DD-RSH-CAM predicts that interstitial nitrogen (N_i) in molybdenite (moly disulfide) (#194) (remark: a lower state may be missing; this method missed its lab check on levels) has an E_ZPL (electron capture, initial charge 0) of 0.71 eV, a classical barrier for nonradiative electron capture in the 0 charge state of 0.78 eV and a free-to-bound emission peak (radiative electron capture, initial q = 0) of 0.60 eV.

DFT-HSE06 gives vanadium replacing yttrium in YAG (yttrium aluminium garnet) (remark: this method missed its lab check on levels) a ZPL position for hole capture by a center of charge -1 of 4.41 eV, a relaxation energy E_rel (hole capture, initial charge -1) of 1.21 eV, a mean phonon energy ħω for hole capture at q = -1 of 68 meV, a lower limit on the Huang–Rhys factor for hole capture by a center of charge -1 of 17.8, a crossing-point barrier for nonradiative multiphonon hole capture by the center in charge state -1 of 2.13 eV and a luminescence band maximum for radiative capture of a hole by the defect with charge -1 of 3.21 eV.